compound; space group; theory; excess magnetic moment of the highest-moment element at the surface relative to the bulk [μB]
Co2MnSn; Fm-3m; the study of a magnetic slab (r2SCAN); 0.22
TiFeCoSi; F-43m; the study of a magnetic slab (r2SCAN); 0.67